Computed values

Formula	Space group	System	Method	Remark	Result
Hf2SSe2Te	Pm	-	PBE+D3(BJ)	-	unit-cell edge length a 6.288 Å; b-axis lattice constant 3.720 Å; lattice parameter c 6.446 Å; volumetric mass density 7.430 g/cm³; average nearest-neighbor distance 2.631 Å; conventional-cell β 90.72 degrees
ordered Hf0.5Ti0.5N	Pmmn	-	r2SCAN	-	DOS within ~0.4 eV of EF 0.349 states/eV per atom
Hf2TaC3	P-3m1	(10-10) surface plane, 5.6 Å thick film	SevenNet-l3i5 (machine-learned potential)	-	surface energy 3.41 J/m2
InAlPAs	R3m	(11-20) surface plane, 4.1 Å thick film	HSE06	-	valence band maximum below the vacuum level 6.02 eV
ZrTa3C4	P21/m	neutral tantalum-site vacancy (site 2 of 3), 32 atoms/cell	PBE	-	DOS within ~0.4 eV of EF 0.251 states/eV per atom
GaAlS3	C2/m	(001) surface plane, 13.5 Å thick film	PBEsol	-	surface energy 0.70 J/m2
zinc-blende Si0.5Ge0.5	-	(110) surface plane, 5.9 Å layer with hydrogen surface passivation	PBEsol	-	valence band maximum below the vacuum level 4.69 eV
Al3Sc4N7	C2/m	-	PBEsol	-	hole eff. mass (directional harmonic avg.) 0.439 m_e
VSbO5	Pm	-	AM05	-	V/N 12.7 Å3/atom
Ga2Al4PAs5	P3m1	Te substituting for As (site 5 of 5), 1 in 15	LDA	-	unit-cell edge length a 3.979 Å; lattice parameter c 19.51 Å; mean distance between the dopant and its 4 nearest neighbours 2.677 Å; change in average atomic volume 2.004 %
GaAl4PAs4	R3m	-	r2SCAN	-	calculated band gap 1.63 eV
HfTe3	-	neutral Te vacancy (next to 4 Hf) in a sheet, 32-atom cell	PBEsol	doubtful	vacuum work function 4.98 eV